Computed values

Calculations on Ca6Co3ScO12 in C2, #5 with r²SCAN+U (remark: without LO-TO splitting) yield a top zone-centre optical mode of 653 1/cm.
With DFT-r2SCAN, we obtain for O 1s core-level photoemission in Ba2InRuO6 in P-3m1, #164 (reference: IrO2, in space group 136) a binding energy with respect to the top of the valence band of 528.26 eV, a core-level binding energy shift of -1.74 eV, an initial-state shift of -2.59 eV and a final-state contribution to the core-level shift of 0.85 eV.
Calculations on Ba3SiS5 in I4/mcm, #140 with r²SCAN+rVV10 and r²SCAN yield a Fröhlich coupling constant α for electrons of 3.40, an electron polaron binding energy of 98 meV, an electron polaron mass of 2.6 m_0, a Fröhlich α (holes) of 2.61, a binding energy of the hole polaron of 75 meV and a polaron-renormalised hole mass of 1.2 m_0.
With r²SCAN with spin–orbit coupling, we obtain for paracostibite (CoSbS) (remark: The undoped crystal's own electrons and holes change the coefficient by 10 μV/K or more up to 10¹⁹ per cm³ at 600 K and up to 10²⁰ at 900 K, and the second set's often at heavier doping and lower temperature too. Those values, of which some even have their sign reversed, hang on the gap, and on giving electrons and holes the same relaxation time. r2SCAN usually makes a gap too narrow. HSE06 gives these bands a gap of 1.32 eV) an undoped Seebeck coefficient at 300 K of 188 uV/K, an undoped Seebeck coefficient at 600 K of -7 uV/K and an undoped Seebeck coefficient at 900 K of -50 uV/K.
Calculations on Na3B3O4(OH)4 in Cc, #9 with DFT-r2SCAN yield a refractive index for light polarized at θ = 21° from z and φ = 180° from x of 1.493, an index of refraction for b-polarized light of 1.529 and a refractive index for light polarized at θ = 69° from z and φ = 0° from x of 1.530.
With DFT-r2SCAN, we obtain for Li2ZrF6 in P-31m (remark: without LO-TO splitting) a top zone-centre optical mode of 579 1/cm.
With DFT-r2SCAN, we obtain for CsInP2O7 in P21/c an rms vibrational amplitude of cesium along a single axis at T = 0 K of 0.047 Å, an rms vibrational amplitude of indium along a single axis at T = 0 K of 0.034 Å, an rms vibrational amplitude of phosphorus along a single axis at T = 0 K of 0.041 Å and an rms vibrational amplitude of oxygen along a single axis at T = 0 K of 0.063 Å.
With r²SCAN+U+rVV10, we obtain for RbCoCl3 in P6_3/mmc, #194 a maximum phonon wavenumber of 290 1/cm, a centroid of the phonon DOS of 143 1/cm, a first-moment Debye temperature of 274 K, a largest gap in the vibrational density of states (VDOS) of 0 1/cm, a vibrational zero-point energy of 26.6 meV/atom and a heat capacity per unit mass at constant volume and 298 K of 0.474 J g⁻¹ K⁻¹.
With DFT-r2SCAN, we obtain for Sr4Zr4O11 in P1, #1 (remark: signs depend on the cell's orientation) a piezoelectric constant d11 of 0.4 pC/N, a piezoelectric constant d12 of 1.0 pC/N, a piezoelectric constant d13 of -0.5 pC/N, a piezoelectric constant d14 of 0.4 pC/N, a piezoelectric constant d15 of -3.7 pC/N and a piezoelectric constant d16 of 3.8 pC/N.
Calculations on Ba5Ir2O9 in P321, #150 with DFT-r2SCAN yield an average second-order on-site IFC of Ba atoms of 102 N/m, an average second-order on-site IFC of Ir atoms of 623 N/m and an average second-order on-site IFC of O atoms of 150 N/m.
Calculations on RbTbSe2 in R-3m, #166 with r²SCAN+rVV10 and r²SCAN yield a Fröhlich coupling constant α for electrons of 1.98, an electron polaron binding energy of 48 meV, an electron polaron mass of 0.77 m_0, a Fröhlich α (holes) of 2.16, a binding energy of the hole polaron of 52 meV and a polaron-renormalised hole mass of 1.0 m_0.
Calculations on MnPtSbO6 in C2/c (at 300 K) with r²SCAN+U yield a size of cubic forces relative to harmonic forces in per cent for classical thermal motion of 14, a percentage contribution of four-phonon processes to the scattering of heat-carrying phonons of 3 and a 100 × κC/(κP + κC) of 3.
With DFT-r2SCAN, we obtain for Zn2(SeO4)(TeO3) in P2_1, #4 a maximum longitudinal piezoelectric stress coefficient of 0.80 C m⁻², a maximum d33 over all directions of 15.0 pC/N, a max. piezo charge constant d (shear mode) of 18.6 pC/N, a hydrostatic charge coefficient dh (absolute value) of 5.9 pC/N, a max. longitudinal piezo voltage constant g of 134 mV m/N and a largest squared thickness coupling factor of 8.7 %.
With DFT-r2SCAN, we obtain for Ti6Si2B in P-62m, #189 an average second-order on-site IFC of Ti atoms of 185 N/m, an average second-order on-site IFC of Si atoms of 170 N/m and an average second-order on-site IFC of B atoms of 158 N/m.
Calculations on Ba2AuSe in Pmmn, #59 with r²SCAN+rVV10 yield an average second-order on-site IFC of Ba atoms of 56 N/m, an average second-order on-site IFC of Au atoms of 39 N/m and an average second-order on-site IFC of Se atoms of 54 N/m.
Calculations on Rb2W2O7 in P2_1/c, #14 with DFT-r2SCAN yield a mean longitudinal optical phonon energy of 60 meV.